Calculated properties

- monoclinic InSbSe (space group Pm): r2SCAN+rVV10 volume 33.4 Å3/atom
- Na6MgO4 (space group P63mc): r2SCAN+rVV10 volume 12.9 Å3/atom
- monoclinic Y3HfO6 (space group P2_1/m): DFT (PBEsol) volume 12.8 Å3/atom
- cubic CaAcHg2 (space group Fm-3m): r2SCAN meta-GGA volume 30.0 Å3/atom